Simulation summary

crystal	system	method	result
polar orthorhombic (Pca21) Hf0.5Zr0.5O2	(111) film at -1% biaxial strain, one quasi-random Hf16Zr16O64 cell	r²SCAN+rVV10	mean Born effective charge of Hf 5.25 e; mean Born effective charge of Zr 5.34 e; mean Born effective charge of O -2.65 e
monoclinic P21/c HfO₂	clamped to the polar phase's (001) plane at -2% biaxial strain, in its own lowest orientation	r²SCAN+rVV10	mean Born effective charge of Hf 5.15 e; mean Born effective charge of O -2.58 e
HfO₂:N in the monoclinic P21/c phase, N on 9.38% of the anion sublattice, compensating V_O on 4.69% of sites	stress-free, Hf32O55N6 cell	r²SCAN+rVV10	mean Born effective charge of Hf 5.04 e; mean Born effective charge of O -2.60 e; mean Born effective charge of N -3.08 e